Calculated properties

InGa3Al2As6 (P1), neutral As interstitial, 24-atom cell, from the pure elements by HSE06 (remark: doubtful: it includes the strain energy of another functional's geometry) → E_f 3.47 eV